RbLiPtCl6 [P312] was studied in r2SCAN+rVV10 shifted to the HSE06 gap, where its refractive index at long wavelengths equals 1.84, its electronic permittivity equals 3.40, its refractive index at 589 nm equals 1.91, its birefringence at long wavelengths equals 0.028, its birefringence at 589 nm equals 0.041 and its Abbe number equals 16.
Within r2SCAN+rVV10 shifted to the HSE06 gap, CsKOsBr6 [C2] is found to have a refractive index at long wavelengths of 1.90, an electronic permittivity of 3.63, a refractive index at 589 nm of 2.15, a birefringence at long wavelengths of 0.059, a birefringence at 589 nm of 0.231 and an onset of direct absorption at 1 per μm of 1.66 eV.
LiPmGeO4 [Pbcn] was studied in r2SCAN shifted to the HSE06 gap, where its refractive index at long wavelengths equals 1.86, its electronic permittivity equals 3.47, its refractive index at 589 nm equals 1.89, its birefringence at long wavelengths equals 0.007, its birefringence at 589 nm equals 0.008 and its Abbe number equals 51.
rutile-type vanadium(II) fluoride was studied in r2SCAN+U shifted to the HSE06 gap, where its refractive index at long wavelengths equals 1.56, its electronic permittivity equals 2.42, its refractive index at 589 nm equals 1.57, its birefringence at long wavelengths equals 0.014, its birefringence at 589 nm equals 0.014 and its Abbe number equals 53.